First-principles data

According to r2SCAN-D4/SMD//B3LYP-D4 with 12 explicit outer waters, the aqueous equilibrium [Cu(H2O)4]⁺ + S2O3²⁻ ⇌ [Cu(S2O3)(H2O)3]⁻ + H2O (ligand, in any protonation state: thiosulfate) (remark: the same calculation in ωB97M-V/SMD missed its lab check; the method's mean absolute error on like measurements is 1.9 log units) has a binding constant expressed as log10 K at 25 °C of 13.7. At the r2SCAN meta-GGA level, N on O's site next to a vacancy of O in cubic Sc2O3 (Ia-3) (charge -1) (remark: such values missed their lab check) shows an initial-state shift in O 1s core-electron binding energy (ΔCEBE) from its perfect-crystal value, for a single atom 4.0 Å from the defect center of -0.10 eV, an initial-state shift in O 1s core-electron binding energy (ΔCEBE) from its perfect-crystal value, for a single atom 4.1 Å from the defect center of -0.29 eV and an initial-state shift in O 1s core-electron binding energy (ΔCEBE) from its perfect-crystal value, for a single atom 4.2 Å from the defect center of -0.17 eV.